DFT results

Task: estimate the r²SCAN+U result for CsK2VF6 [P21/c].
Answer: magnetisation 0.13 T